First-principles data

Compound; Case; Theory; Remark; Ideal tensile strength change Δσ_max/σ_max(clean GB) [%]
substitutionally Au-doped Σ5 (210)[001] symmetric tilt GB in fcc Cu; boundary decorated with one Au atom per 0.14 nm², elongated along its normal at 0 K with the cross-section held fixed, bicrystal cell of 30 sites, smallest width 3.6 Å, interboundary distance 12 Å; r2SCAN; "not checked against measurements; too small to tell from the scatter between runs"; 0.5